At the DFT (PBEsol) level, NaTaO<sub>3</sub> (perovskite) ((001) film at +3% biaxial strain, space group Cc, pseudocubic axes a ≤ b) (remark: not checked against measurements) shows an average polar shift of Ta in the a direction of 0.110 Å, a mean polar displacement Δ_Ta along b of 0.110 Å and a site-averaged Ta polar displacement δ<sub>c</sub> of 0.001 Å.
According to r²SCAN+rVV10, perovskite KTaO3 ((001) film at -1% biaxial strain, space group P4mm, pseudocubic axes a ≤ b) (remark: not checked against measurements; functionals disagree on how polar it is) has an average polar shift of Ta in the a direction of 0.000 Å, a mean polar displacement Δ_Ta along b of 0.000 Å and a site-averaged Ta polar displacement δ<sub>c</sub> of 0.052 Å.